When Pt2Cu3Zn3 (Pmmm) is calculated with r²SCAN+SOC, the density of states within about 0.4 eV of the Fermi level is 0.283 states/eV per atom.
When a P atom occupying a S lattice site (site 7 of 10) in MoNbS10Ta3 (Cm) (1 in 30) is calculated with HISS (remark: doubtful: the average over energy may be far from the value at the Fermi level itself, and can even change the other way), the density of states within about 0.4 eV of the Fermi level is 0.424 states/eV per atom.
We ran DFT (r2SCAN) on a Re atom occupying a Fe lattice site in Heusler Co2FeGe (Fm-3m) (1 in 8) and found that its density of states within about 0.4 eV of the Fermi level is 0.339 states/eV per atom, its spin polarisation near the Fermi level is -13.06 %, its net spin moment of the cell is 46.94 μB and its largest spin moment on one atom is 3.112 μB.
We ran r²SCAN+D3(BJ)-ATM on HfN5NbZr3 (R3m) and found that its density of states within about 0.4 eV of the Fermi level is 0.324 states/eV per atom.
We ran v2-sregTM on IrSiTa (Pnma) and found that its density of states within about 0.4 eV of the Fermi level is 0.301 states/eV per atom.
When a neutral Fe vacancy defect (site 2 of 4) in Fe13Ir3 (P4/mmm) (32-atom cell) is calculated with DFT (PBEsol), the density of states within about 0.4 eV of the Fermi level is 0.911 states/eV per atom, the spin polarisation near the Fermi level is 2.71 %, the net spin moment of the cell is 67.57 μB and the largest spin moment on one atom is 2.679 μB.
When MoVS2Se2 (Pm) is calculated with r²SCAN+D3(BJ), the density of states within about 0.4 eV of the Fermi level is 0.124 states/eV per atom, the spin polarisation near the Fermi level is -44.45 % and the largest spin moment on one atom is 1.022 μB.
When Ru5Si3 (Pbam) is calculated with DFT (r2SCAN), the density of states within about 0.4 eV of the Fermi level is 0.735 states/eV per atom.
When Mg2Rh2Sr (I4/mmm) is calculated with hybrid DFT (HSE06), the density of states within about 0.4 eV of the Fermi level is 0.303 states/eV per atom.
When CaIn4NaNi4 (P-1) is calculated with DFT (PBEsol), the density of states within about 0.4 eV of the Fermi level is 0.623 states/eV per atom, the shear modulus (Hill average) is 25.18 GPa, the Young's modulus (Hill average) is 67.11 GPa, the highest zone-centre vibration of the computed cell is 267.6 cm⁻¹, the energy of mixing from NaNi2In2 and CaNi2In2 in the C2/m structure is -0.552 meV/atom and the Poisson's ratio (Hill average) is 0.333.
We ran hybrid DFT (HSE06) on a neutral N vacancy (next to 2 Ru) in La2RuN3 (Immm) (30-atom cell) and found that its density of states within about 0.4 eV of the Fermi level is 0.368 states/eV per atom.
We ran DFT (PBEsol) on an As atom occupying a Si lattice site (next to 1 C) in CSi3 (P-3m1) (16.7% As) and found that its density of states within about 0.4 eV of the Fermi level is 0.181 states/eV per atom.
We ran DFT (r2SCAN) on LaYBi (P4/nmm) and found that its density of states within about 0.4 eV of the Fermi level is 0.886 states/eV per atom, its shear modulus (Hill average) is 31.96 GPa, its Young's modulus (Hill average) is 80.27 GPa, its elastic constant C11 is 87.93 GPa, its elastic constant C12 is 46.49 GPa and its elastic constant C13 is 26.26 GPa.
We ran DFT (PBEsol) on a neutral Rh-on-Pu antisite in GaPuRh (P31m) (27-atom cell) (remark: not the ground state) and found that its density of states within about 0.4 eV of the Fermi level is 1.902 states/eV per atom, its spin polarisation near the Fermi level is 73.03 %, its net spin moment of the cell is 39.66 μB and its largest spin moment on one atom is 4.707 μB.
When a Nb atom occupying a Ti lattice site in Cr2Si3Ti3 (P6_3/mcm) (1 in 12) is calculated with DFT (r2SCAN), the density of states within about 0.4 eV of the Fermi level is 0.731 states/eV per atom.
We ran DFT (PBEsol) on a neutral Ni vacancy in La2NiN2 (I4/mmm) (25-atom cell) and found that its density of states within about 0.4 eV of the Fermi level is 0.406 states/eV per atom.
When fluorite-type PtSn2 (Fm-3m) is calculated with r²SCAN-L, the density of states within about 0.4 eV of the Fermi level is 0.352 states/eV per atom.
When a Pt atom occupying an Ir lattice site in IrMg6Zn (I4/mmm) (20% Pt) is calculated with hybrid DFT (HSE06), the density of states within about 0.4 eV of the Fermi level is 0.259 states/eV per atom.
When ScNi2Ge3 (Fmmm) is calculated with DFT-LDA, the density of states within about 0.4 eV of the Fermi level is 0.515 states/eV per atom.
When Ge4Pd3RhY2 (C222) is calculated with r²SCAN+SOC, the density of states within about 0.4 eV of the Fermi level is 0.477 states/eV per atom.
When a neutral S-on-Se antisite (site 2 of 5) in a sheet of NbMo2SSe5 (27-atom cell) is calculated with DFT (PBEsol), the density of states within about 0.4 eV of the Fermi level is 0.399 states/eV per atom.
When a neutral Cu vacancy defect in Al3CuTi2 (R-3m) (48-atom cell) is calculated with hybrid DFT (HSE06), the density of states within about 0.4 eV of the Fermi level is 0.645 states/eV per atom.
When La2Ru2Ga (C2/c) is calculated with DFT (r2SCAN), the density of states within about 0.4 eV of the Fermi level is 0.564 states/eV per atom, the shear modulus (Hill average) is 26.42 GPa, the Young's modulus (Hill average) is 71.74 GPa, the Poisson's ratio (Hill average) is 0.358, the longitudinal speed of sound in a polycrystal is 3.797 km/s and the transverse speed of sound in a polycrystal is 1.787 km/s.
When the neutral Mg self-interstitial in Bi2MgZr6 (P31m) (27-atom cell) is calculated with DFT (r2SCAN), the density of states within about 0.4 eV of the Fermi level is 0.710 states/eV per atom.
When a neutral Ru-on-Al antisite in Al3La6Ni4RuSn (P-6m2) (30-atom cell) is calculated with DFT (r2SCAN) (remark: doubtful: the average over energy may be far from the value at the Fermi level itself, and can even change the other way), the density of states within about 0.4 eV of the Fermi level is 0.767 states/eV per atom.
When an As atom occupying a Sb lattice site in Hf3Sb (P1) (1 in 8) is calculated with HSEsol, the density of states within about 0.4 eV of the Fermi level is 0.463 states/eV per atom.
When an Au atom occupying a vanadium lattice site in MgO4V2 (I4_1/amd) (1 in 8) is calculated with hybrid DFT (HSE06), the density of states within about 0.4 eV of the Fermi level is 0.004 states/eV per atom, the net spin moment of the cell is 2 μB and the largest spin moment on one atom is 1.661 μB.
When a neutral Zn vacancy defect in Zn3Zr (Pm-3m) (32-atom cell) is calculated with TM, the density of states within about 0.4 eV of the Fermi level is 0.605 states/eV per atom.
When a neutral Se-on-S antisite (next to 2 Ta and 1 W) in S6Se2Ta3W (Imm2) (24-atom cell) is calculated with r²SCAN+rVV10+SOC, the density of states within about 0.4 eV of the Fermi level is 0.458 states/eV per atom.
When Ca2PtRh3 (R-3m) is calculated with SCAN, the density of states within about 0.4 eV of the Fermi level is 0.777 states/eV per atom.
We ran DFT (PBEsol) on Mn5RbS8 (C2/m) and found that its density of states within about 0.4 eV of the Fermi level is 0.604 states/eV per atom, its spin polarisation near the Fermi level is -44.35 % and its largest spin moment on one atom is 2.519 μB.
When Sb substituting for Ge (next to 4 Sn) in SnGe2 (I-4m2) (1 in 20) is calculated with DFT (PBEsol), the density of states within about 0.4 eV of the Fermi level is 0.169 states/eV per atom.